cubic Cu [Fm-3m], cleavage along a (100) plane doped with Ta at Cu sites, 3.92 Ta per nm² or 1 per 4 primitive cells of the plane, neutral cell, cut between atomic planes 1.79 Å apart / PBEsol on rescaled r2SCAN geometries (remark: not checked against measurements) / relaxed work of separation W_sep (both surfaces combined): 3.98 J/m2
cubic GaNi [Pm-3m], cleavage fracture on (100) planes, cut between atomic planes 1.44 Å apart, with Ga outermost on one side and Ni on the other / DFT-r2SCAN (remark: not checked against measurements; r2SCAN probably overstates the clean faces' magnetism) / relaxed work of separation W_sep in the 1×1 surface cell (both surfaces combined): 4.11 J/m2 / unrelaxed work of separation (both surfaces combined): 4.34 J/m2 / maximum traction under rigid separation: 24.1 GPa / opening δ at σ_max: 0.65 Å / rigid W_sep per broken bond: 0.37 eV
tetragonal Al2Cu [I4/mcm], cleavage fracture on (100) planes, C16 structure, a cut that shares one atomic plane's atoms between the two sides, with Al outermost on both sides / DFT-r2SCAN (remark: not checked against measurements) / relaxed work of separation W_sep in the 1×1 surface cell (both surfaces combined): 2.92 J/m2
orthorhombic Mo2C [Pbcn], cleavage fracture on (001) planes, ζ-Fe2N-type structure, axes a < c < b, a cut that shares one atomic plane's atoms between the two sides, with C outermost on both sides / PBEsol on rescaled r2SCAN geometries (remark: not checked against measurements) / relaxed work of separation W_sep in the 1×1 surface cell (both surfaces combined): 7.15 J/m2
tetragonal AuCu [P4/mmm], cleavage fracture on (001) planes, L10 structure, cut between atomic planes 1.79 Å apart, with Cu outermost on one side and Au on the other / PBEsol on rescaled r2SCAN geometries (remark: not checked against measurements) / relaxed work of separation W_sep in the 1×1 surface cell (both surfaces combined): 3.04 J/m2 / unrelaxed work of separation (both surfaces combined): 3.08 J/m2 / critical stress σc for rigid cleavage, estimated at the r²SCAN peak-stress opening: 21.0 GPa
orthorhombic Ni2Si [Pnma], cleavage fracture on (001) planes, Co2Si-type structure, axes b < a < c, cut between atomic planes 0.63 Å apart, with Ni outermost on both sides / RPBE on rescaled r2SCAN geometries (remark: not checked against measurements) / relaxed work of separation W_sep in the 1×1 surface cell (both surfaces combined): 3.53 J/m2 / unrelaxed work of separation (both surfaces combined): 3.75 J/m2 / critical stress σc for rigid cleavage, estimated at the r²SCAN peak-stress opening: 26.3 GPa
cubic Ir [Fm-3m], cleavage along a (111) plane doped with Bi at Ir sites, 3.91 Bi per nm² or 1 per 4 primitive cells of the plane, neutral cell, cut between atomic planes 2.22 Å apart / DFT-r2SCAN (remark: not checked against measurements) / relaxed work of separation W_sep (both surfaces combined): 2.77 J/m2
hexagonal AlN [P63mc], cleavage fracture on (11-22) planes, wurtzite structure, a corrugated cut whose sides interlock by 0.31 Å, with Al outermost on one side and N on the other / HSE06 on r2SCAN geometries (remark: not checked against measurements; may depend on the slab's thickness) / relaxed work of separation W_sep in the 1×1 surface cell (both surfaces combined): 7.57 J/m2
tetragonal Al3V [I4/mmm], cleavage fracture on (110) planes, D022 structure, cut between atomic planes 1.32 Å apart, with Al outermost on one side and V and Al on the other / PBEsol on rescaled r2SCAN geometries (remark: not checked against measurements) / relaxed work of separation W_sep in the 1×1 surface cell (both surfaces combined): 4.18 J/m2 / unrelaxed work of separation (both surfaces combined): 4.37 J/m2 / critical stress σc for rigid cleavage, estimated at the r²SCAN peak-stress opening: 28.3 GPa
cubic CdSe [F-43m], cleavage fracture on (111) planes, cut between atomic planes 2.65 Å apart, with Cd outermost on one side and Se on the other / r2SCAN+rVV10 on r2SCAN geometries (remark: not checked against measurements; may depend on the slab's thickness) / relaxed work of separation W_sep in the 1×1 surface cell (both surfaces combined): 2.13 J/m2 / unrelaxed work of separation (both surfaces combined): 2.22 J/m2
orthorhombic HfO2 [Pca21], cleavage fracture on (010) planes, polar orthorhombic structure, axes b < c < a, cut between atomic planes 0.71 Å apart, with O outermost on both sides / PBEsol on rescaled r2SCAN geometries (remark: not checked against measurements) / relaxed work of separation W_sep in the 1×1 surface cell (both surfaces combined): 3.84 J/m2 / unrelaxed work of separation (both surfaces combined): 5.48 J/m2 / critical stress σc for rigid cleavage, estimated at the r²SCAN peak-stress opening: 44.8 GPa